{"formula": "C18H16N2O2S2", "sg": "P-1, No. 2", "xc": "r2SCAN+rVV10", "me* at 6° from [1−10] [mₑ]": 3.0, "me* at 6° from [110] [mₑ]": 9.1, "electron effective mass at 2° from c* [mₑ]": 42}
{"formula": "Mg8RhGa2", "sg": "C2/m, No. 12", "xc": "r²SCAN", "second-order elastic constant C44 [GPa]": 42.9, "second-order elastic constant C55 [GPa]": 21.5, "second-order elastic constant C66 [GPa]": 26.4, "second-order elastic constant C15 [GPa]": -8.2, "second-order elastic constant C25 [GPa]": -1.4, "second-order elastic constant C35 [GPa]": 11.0}